With LDA + Landauer transport, we obtain for Mn solute at the Σ19(331)[1-10] STGB in fcc Cu (replacing Cu, 3.59 solute atoms per nm²) (remark: the same calculation in r2SCAN missed its lab check on pure metals' clean boundaries; what a magnetic solute adds depends strongly on the functional; may not be converged) an additional specific resistance due to the solute of 0.144 fΩ m², an ASR (area-specific resistance) of 0.390 fΩ m², an average electron reflection coefficient of 31.1 % and a Landauer conductance per unit area of 0.7979 ×10¹⁵ S/m².

Calculations on an F atom (bonded to Hf of the surface) of reacted SiF4 (split into F3Si (on Hf and O) and F (on Hf)) on fluorinated (001) surface of monoclinic HfO<sub>2</sub> with a bridging F coverage of 7.6 nm⁻² (adsorbed at an areal density of 0.95/nm²) with HSE06 ΔSCF on r2SCAN+rVV10 geometries (remark: not checked against measurements; one of several forms of this termination; the surface is metastable, as it has a lower form; other products may be lower) yield a ΔBE(F 1s) vs. F bonded to Si in SiF<sub>4</sub>(g) of -4.71 eV.

With RPBE//rev-vdW-DF2, we obtain for the loss of one F atom from adsorbed RuOF<sub>4</sub> to the Ru(0001) surface, leaving RuOF<sub>3</sub>* and F*, at a fluorine precoverage of 11.8 atoms per nm² (supercell area of 1.02 nm²) (remark: the reactant is unbound in this method, so this means little) a barrier height from the adsorbed reactant to the transition state of 3.43 eV.

With r2SCAN on HSE06 geometries, we obtain for Mg on Al's site next to Zr on Al's site in wurtzite AlN in P63mc (charge -1, spin 1/2, about Cs symmetry, nucleus: Al with 4 N at 1.87 to 1.88 Å, 2.96 Å from the atom with the most spin, mean of 2 alike) a ²⁷Al C<sub>Q</sub> of 2.84 MHz and a local spin population from Voronoi analysis of 0.018 electrons.

With r2SCAN, we obtain for In on B's site at the P core of the 30° Shockley partial in BP in F-43m (Burgers vector 1/6⟨112⟩, line along ⟨110⟩, glide plane (111), core structure: glide set, with its core atoms paired along the line, one defect per 12.8 Å of line) (remark: this method missed its lab check in Si) a binding energy to the dislocation (positive = attractive) at a Fermi level 0.15 eV above the VBM of 1.46 eV and a binding energy to the dislocation (positive = attractive) at a Fermi level 1.15 eV above the VBM of 1.46 eV.

With LAK + defect scattering theory, we obtain for a C–vacancy defect pair (C<sub>i</sub>–V<sub>Sc</sub>) in orthorhombic ScSi in Cmcm (remark: not checked against measurements; only metastable, as the same atoms are lower as a pair; another form has nearly the same energy) an isotropic average of the dilute-limit defect resistivity per at.% of 71.4 μΩ cm per at.%.

With rev-vdW-DF2, we obtain for loss of one N atom from adsorbed HCN to the surface, forming CH* and N*, on Al-terminated Ni<sub>2</sub>Al<sub>3</sub>(10-11) a breaking C-N bond distance at the TS of 2.22 Å, a ν<sub>imag</sub> of the transition state (magnitude, slab frozen) of 330 1/cm, a q<sub>Bader</sub>(ads) at the TS of -3.40 e and a ZPE difference between transition state and initial state of -0.08 eV.

With harmonic transition-state theory on RPBE//rev-vdW-DF2, we obtain for the reaction Si2H6* → SiH3SiH2* + H* on Mo(321) precovered with 6.3 I per nm² (1.11 nm² cell) (remark: the layer rearranges into a higher form than its reference, and a lower one may exist; the saddle is mainly another motion than the bond's breaking) a log10 of the reactive sticking probability at 300 °C, assuming no blocking by the layer of -5.6.

Calculations on an isolated Ni adatom on F-passivated Si(111) with one F per top-layer Si atom with r2SCAN+rVV10 (remark: this method missed its lab check on metal adatoms; it lies within the top layers, so is no ordinary adatom; an idealized termination) yield an adsorption energy referenced to the isolated gas-phase atom (negative if bound) of -4.084 eV.

Calculations on an O atom (bonded to 3 Ga; 3.31 Å from the defect) at an O vacancy holding one H (charge +1; as H on metal; the missing O was bonded to 3 Ga; nearest metals Ga at 1.9 Å, Ga at 2.0 Å, Ga at 2.4 Å, Ga at 2.8 Å and Ga at 3.6 Å) in Ga<sub>2</sub>O<sub>3</sub> in the amorphous state with LAK on r2SCAN geometries (remark: such values missed their lab check; a learned potential made the glass) yield a ¹⁷O quadrupolar coupling constant C_Q of 6.08 MHz.

With r2SCAN, we obtain for interstitial O near the interface of amorphous HfO2 on amorphous In2O3 (0.0 Å into the amorphous HfO2 from interface 1, bonded to 1 Hf + 2 O at charge +2, bonded to 2 Hf + 1 In at charge -2) (remark: one site in one model; one charge is only metastable; not converged with the cell's size; the same calculation in HSE06 missed its lab check) an ε(0/-1) − E<sub>VBM</sub>, a-In<sub>2</sub>O<sub>3</sub> of 1.29 eV.

With HSE06 on r2SCAN geometries, we obtain for an In atom (bonded to 6 O; 3.88 Å from the defect) at an O vacancy holding one H (charge -1; as H on metal; the missing O was bonded to 3 Ga; nearest metals Ga at 1.7 Å, Ga at 1.7 Å, Ga at 1.7 Å, Ga at 3.5 Å and Ga at 3.7 Å) in amorphous mixed oxide of indium, gallium and zinc in the atomic proportions 1:4:1 (remark: such values missed their lab check, which had only other elements; a learned potential made the glass; metals trap two of the electrons, and in HSE06 such forms are almost never as stable as charge +1) a nuclear quadrupole interaction constant C_Q(¹¹⁵In) of 138 MHz.

Calculations on cubic InAs in F-43m (uniaxial tension along [100] superimposed on a constant hydrostatic pressure of 4 GPa, other stress components relaxed, stress and strain relative to the hydrostatic state) with r2SCAN (remark: past the first instability in r2SCAN) yield an enthalpy per atom at 22.5% tensile strain relative to zero strain of 248.0 meV per atom, an enthalpy per atom at 25% tensile strain relative to zero strain of 304.1 meV per atom, an enthalpy per atom at 27.5% tensile strain relative to zero strain of 362.6 meV per atom, an enthalpy per atom at 30% tensile strain relative to zero strain of 422.3 meV per atom, an enthalpy per atom at 32.5% tensile strain relative to zero strain of 481.4 meV per atom and an enthalpy per atom at 35% tensile strain relative to zero strain of 536.4 meV per atom.

With r2SCAN+rVV10//rev-vdW-DF2, we obtain for the reaction of adsorbed MoO(OH)Cl<sub>2</sub> with adsorbed hydrogen to form adsorbed MoOCl<sub>2</sub> and adsorbed H<sub>2</sub>O on Mo/Si-terminated tetragonal MoSi<sub>2</sub>(110) (remark: this method puts whole depositions too far uphill) a surface reaction energy ΔE, each adsorbate in its own cell of 0.32 eV.

Calculations on V<sub>O</sub>-mediated F<sub>O</sub> diffusion in wurtzite BeO in P6<sub>3</sub>mc (path: the lowest for long-range travel within one plane, charge +1) with r2SCAN (remark: a rival form or path lies close; not checked against measurements) yield an E<sub>m</sub>(ΔV/V<sub>0</sub> = -1.5%, hydrostatic strain) of 4.537 eV, an E<sub>m</sub>(ΔV/V<sub>0</sub> = +1.5%, hydrostatic strain) of 4.360 eV, a migration energy at -2% biaxial strain in the (001) plane of 4.689 eV, a migration energy at +2% biaxial strain in the (001) plane of 4.238 eV, a minimum hopping barrier among orientations at ε = -1% under uniaxial stress σ ∥ [100] of 4.457 eV and a minimum hopping barrier among orientations at ε = +1% under uniaxial stress σ ∥ [100] of 4.388 eV.

With LAK on r2SCAN geometries, we obtain for an O atom (bonded to 1 In and 3 Zn; 3.69 Å from the defect) at an O vacancy with one H 2.5 Å away (charge -1; as H on metal; the missing O was bonded to 2 In and 2 Zn; the metals nearest to the vacant site are In at 1.6 Å, In at 1.9 Å, In at 2.5 Å, Zn at 2.5 Å and Zn at 2.8 Å) in amorphous mixed oxide of indium, gallium and zinc in the atomic proportions 5:1:6 (remark: such values missed their lab check; a learned potential made the glass; it may ionize in a larger cell; metals trap two of the electrons, and in HSE06 such forms are almost never as stable as charge +1; includes a lasting rearrangement of the glass; the sign means little, as η is near 1) a ¹⁷O quadrupolar coupling constant C_Q of -1.79 MHz.

With DD-PBE0 on HSE06 geometries, we obtain for a S–S defect pair (S<sub>P</sub>–S<sub>P</sub>) in GaP (charge +1, spin 1/2, about C2v symmetry, nucleus: P with 4 Ga at 2.32 to 2.36 Å, 6.0 Å from the atom with the most spin, mean of 2 alike) (remark: this charge is never the stable one) a local spin population from Voronoi analysis of 0.017 electrons.

Calculations on the aqueous cleavage of the Si-C bond of SiF3-C≡CH (a cluster model of a low-k film, as made or after a plasma) by water (model with 3 extra explicit waters, reacting associatively in pure water) with r2SCAN-D4/SMD//B3LYP-D4 (remark: this method missed its lab check; no saddle was found, so a constrained structure stands in for it; in ωB97M-V/SMD it lies below a neighboring minimum, so is no barrier from that side) yield a ΔG‡(TS1) vs. separated reactants (Si–O formation, 25 °C) of 16.1 kJ mol⁻¹.

Calculations on the etch step (*Ge)(*GeH)Ge(OH)2 + HF(g) → (*Ge)GeF(OH)2 + *GeH2 (HF breaking the Ge-Ge chain bond; once the site has reacted with 1 H2O) on Ge(110):H (1 H per top Ge) (cell area 1.36 nm²) with r2SCAN+rVV10 (remark: this method missed its lab check on barriers; a higher saddle may lie on the way) yield an activation energy from the adsorbed state of 1.73 eV, a ΔE‡ measured from the separated reactants of 1.11 eV and an energy barrier for the reverse reaction of 0.91 eV.

With DD-RSH-CAM, we obtain for Na replacing Sc in C-type Sc<sub>2</sub>O<sub>3</sub> (8a site, CN = 6 (O), d<sub>avg</sub> = 2.12 Å) (remark: this charge state isn't settled) a nearest-neighbor Na-O distance (charge state +4) of 2.10 Å and a Na off-site displacement, q = +4 of 0.77 Å.

Calculations on a Si₂Ge≡Ge• centre near the SiO<sub>2</sub>/relaxed Si<sub>0.25</sub>Ge<sub>0.75</sub>(001) interface (0.9 Å into the Si0.25Ge0.75 from interface 1, total charge 0, reaction: Ge-H → bare Ge + H on a nearby anion) with r2SCAN (remark: one path at one site in one model; only H's modes are counted; the same calculation in HSE06 missed its lab check) yield a ΔZPE of the forward barrier for H of -0.073 eV, a ZPE correction to the forward barrier (D) of -0.051 eV, a zero-point correction to the reverse barrier with hydrogen of -0.154 eV, a zero-point shift of the backward barrier, ²H of -0.109 eV, a ZPE correction to the reaction energy (H) of 0.082 eV and a zero-point energy contribution to ΔE of reaction, with deuterium of 0.058 eV.

Calculations on the reaction O-Zr(NMe2)3* + N2H4 → O-Zr(NMe2)2(NHNH2)* + HNMe2 (co-reactant's ligand exchange; following O-H* + Zr(NMe2)4 → O-Zr(NMe2)3* + HNMe2; the grafted Zr is bonded to one O and one OH of the surface) on (101)-oriented alpha-cristobalite SiO<sub>2</sub> with a silanol number of 4.9 OH/nm2 (all single silanols) (cell area 1.63 nm²) with r2SCAN+rVV10 (remark: this method missed its lab check on barriers; a barrierless path may exist; the starting surface has a lower form) yield an activation energy from the adsorbed state of 0.69 eV and an E(TS) − E(separated reactants) of -0.29 eV.

With r2SCAN with semicore states, we obtain for an O atom (bonded to 4 Zn at 1.95 to 2.11 Å) in amorphous In-Ga-Zn oxide (In:Ga:Zn = 1:3:6) (defect-free, quenched sample 6) (remark: such values missed their lab check; a learned potential made the glass) a ¹⁷O quadrupolar coupling constant C_Q of 3.45 MHz.

With G0W0 from r2SCAN + r2SCAN relaxation energies, we obtain for Re replacing Zn in cubic ordered Mg<sub>0.125</sub>Zn<sub>0.875</sub>Se in F-43m (alloy with ordered site occupancy, 4b crystallographic site with 4 adjacent selenium atoms, 2.47 Å away on average) (remark: spin-orbit coupling matters here, and is left out; less sure for a partly filled d or f shell; the host's gap may be too narrow; not converged with the cell's size; not checked against measurements) a trap level E<sub>t</sub> − E<sub>v</sub> (2+/1+) of 0.87 eV.

Calculations on the reaction Ru(chd)(CO)3* → Ru(cyclo[CH2CHCHCHCHCH])(CO)3* + H* on Al-terminated RuAl(100) precovered with 4.3 C2H5 per nm² (1.61 nm² cell, chd: 1,3-cyclohexadiene) with harmonic transition-state theory on r2SCAN+rVV10//rev-vdW-DF2 (remark: the same calculation in rev-vdW-DF2 missed its lab check on clean surfaces' barriers; the barrier may be too high, as the path starts above the reactants' lowest state; no saddle was found on the path; may be too fast, as any rise to the separated fragments isn't counted) yield a log10 of the forward rate coefficient in s⁻¹ at 200 °C of -10.9, a log10 of the forward rate coefficient in s⁻¹ at 300 °C of -6.8, a log10 of the forward rate coefficient in s⁻¹ at 400 °C of -3.9 and a log10 of the reactive sticking probability at 300 °C, assuming no blocking by the layer of -18.2.

Calculations on an O atom (neighbours Ga at 1.80 Å (which has 4 O), Ga at 1.87 Å (4 O), Ga at 2.17 Å (5 O)) in amorphous gallium zinc oxide with an atomic Ga:Zn ratio of 5:1 (defect-free, melt-quenched sample 5, broadened by 1 eV, energy scale aligned to the experimental peak of ZnO) with r2SCAN with a full core hole (remark: not checked against measurements; a learned potential made the glass) yield an O K-edge absorption intensity at the top of peak 1 of 4 (as a cross section) of 1.17 Mb, a X-ray absorption cross-section σ at the 2nd of 4 O K-edge peaks of 0.81 Mb, an oxygen K-edge X-ray absorption cross section at peak 3 of 4 of 0.83 Mb and a photoabsorption cross-section σ at O K-edge peak 4 of 4 of 0.44 Mb.

Calculations on vacancy-mediated Ge diffusion in trigonal Ta<sub>2</sub>N in P-31m (substitutional on the Ta site, paired with a Ta vacancy, chemical potentials limited by the elemental phases or spontaneous vacancy formation, competing compounds neglected) with optB86b-vdW on r2SCAN geometries (remark: the same calculation in r2SCAN missed its lab check; diffusion in real samples may be far faster) yield an activation energy for diffusion including vacancy formation in the tantalum-rich limit of 5.37 eV and an activation energy for diffusion including vacancy formation in the nitrogen-rich limit of 3.83 eV.

With ωB97X-D3(BJ), we obtain for an intermediate of the gas-phase ligand exchange HfF4 + BCl3 → HfClF3 + BCl2F (singlet, with both the old and the new bonds) a molar entropy at 298 K and 1 bar referenced to the isolated reactants of -157.3 J/(mol K), a d(Hf–Cl) of the additional bond between the reactants of 2.68 Å, a Hf-Cl MBO (additional reactant–reactant bond) of 0.43 and a q<sub>Hirshfeld</sub> (first reactant fragment) of -0.05 e.

With r2SCAN + Kubo-Greenwood on PBEsol geometries, we obtain for B randomly substituted for Al in cubic NiAl in Pm-3m (concentration 12% on the aluminum sublattice, 6.1 per 100 sites overall, frozen ions, orientationally averaged) (remark: many defects may have changed form on relaxing) a ρ<sub>0</sub> of 37.2 uOhm cm and a residual resistivity per unit defect concentration of 6.1 μΩ cm per % of sites.

Calculations on a C atom (bonded to H, O and C, and to Co of the surface) of intact adsorbed butanal on clean (0001) surface of cobalt (adsorbed at an areal density of 1.19/nm²) with r2SCAN on r2SCAN+rVV10 geometries yield a ground-state Bader charge of C of 0.38 e, a C Bader charge (core-hole state, incl. hole charge) of -0.56 e and a number of electrons gained by the adsorbate on core-hole formation from Bader analysis, which overestimates the charge transfer of 0.92.

Calculations on an ordered monolayer of the phosphonic acid C18H39O3P (R-PO(OH)2 → RPO3H* + ½ H2, R = octadecyl) on bare tetragonal W2N(001), of the β-Mo2N type (3.64 molecules per nm², 2 per cell) with rev-vdW-DF2 (remark: not checked against measurements) yield a work function of the surface without the monolayer of 4.23 eV.

Calculations on the reaction BHOC(CH3)(CHC(CH3)(O))* → BOC(CH3)(CHC(CH3)(O))* + H* on Rh(100) with harmonic transition-state theory on rev-vdW-DF2 (remark: this method missed its lab check on barriers; a bond is so stretched that an adsorbate may be little more than its pieces) yield a log10 of the forward rate coefficient in s⁻¹ at 200 °C of 13.0, a log10 of the forward rate coefficient in s⁻¹ at 300 °C of 13.1 and a log10 of the forward rate coefficient in s⁻¹ at 400 °C of 13.1.